DFT results

[rev-vdW-DF2//r2SCAN+rVV10] reconstructed bare β-Si3N4(0001) after substitution of Cl for N (1.3 N sites per nm², 3 Cl per site), 1.50 nm² surface cell (remark: a rebuilt layer, which a real surface needn't reach): shift of the vacuum level from the unmodified surface (against the potential deep in the slab) = 0.25 eV
[RPBE//r2SCAN+rVV10] Si(110), with one H on each top Si atom, after replacing 2.4 H per nm² by Br, 1.25 nm² cell (remark: r2SCAN+rVV10 missed its lab check on level shifts): shift of the vacuum level from the unmodified surface (against the potential deep in the slab) = 0.43 eV
[r2SCAN+rVV10] fluorinated monoclinic ZrO2(001), with 7.5 bridging F per nm², after adsorbing 3.7 HF per nm², 1.07 nm² cell: shift of the vacuum level from the unmodified surface (against the potential deep in the slab) = 0.07 eV
[HSE06//r2SCAN+rVV10] 4H-SiC(0001), with one H on each top Si atom, after adsorbing 4.1 H per nm², 0.98 nm² surface cell (remark: a rebuilt layer, which a real surface needn't reach; on the hexagonally stacked one of this polytype's two terraces; r2SCAN+rVV10 missed its lab check on level shifts): shift of the vacuum level from the unmodified surface (against the potential deep in the slab) = -0.47 eV